| Crystal | Space group | Case | Theory | Remark | Substitutional energy [eV] |
|---|---|---|---|---|---|
| MgAlB4 | P6/mmm | Sn on the Al site (Sn_Al), 1 of 4 replaced | DFT (PBEsol) | doubtful | 3.42 |